When LuAlZr2O7 [Imma, orthorhombic] is calculated with PBEsol (remark: doubtful), the hole effective mass (harmonic mean over directions) is 1.018 m₀. When W2Mo2Se7Te [Pm] is calculated with PBE+D3(BJ), the hole effective mass (harmonic mean over directions) is 0.968 m₀. When CaPbTi2O5Se [Amm2, orthorhombic] is calculated with r2SCAN, the hole effective mass (harmonic mean over directions) is 0.620 m₀. When InScO3 [P3m1] (-1.2% biaxial strain in the (11-20) plane) is calculated with GLLB-SC (remark: doubtful), the hole effective mass (harmonic mean over directions) is 1.525 m₀. When TiSiC2 [P3m1, trigonal] is calculated with PBEsol, the hole effective mass (harmonic mean over directions) is 0.626 m₀. We ran PW91 on a two-dimensional (2D) nanosheet of Bi2Sb4Te9 and found that its hole effective mass (harmonic mean over directions) is 0.538 m₀. We ran optB88-vdW on MgCrO4 [Cmcm, orthorhombic] (uniaxial strain ε = +2% along [001]) (remark: doubtful) and found that its hole effective mass (harmonic mean over directions) is 2.054 m₀. We ran LDA on YScSi2O7 [C2, monoclinic] (-0.75% isotropic strain within the (001) plane) and found that its hole effective mass (harmonic mean over directions) is 2.433 m₀. When SnSi4C5 [Imm2] (-0.5% biaxial strain in the (001) plane) is calculated with mBJ, the hole effective mass (harmonic mean over directions) is 0.633 m₀. When LuAlO3 [P63/mmc, hexagonal] is calculated with SCAN, the hole effective mass (harmonic mean over directions) is 1.195 m₀. We ran PBEsol on ordered Cs0.5Na0.5F [R-3m, rhombohedral] (+1.5% biaxial strain in (0001), no Poisson relaxation) (remark: doubtful) and found that its hole effective mass (harmonic mean over directions) is 2.352 m₀. When ordered In0.75Ga0.25P [Cm, monoclinic] (-1.5% isotropic strain within the (001) plane) is calculated with r2SCAN, the hole effective mass (harmonic mean over directions) is 0.217 m₀.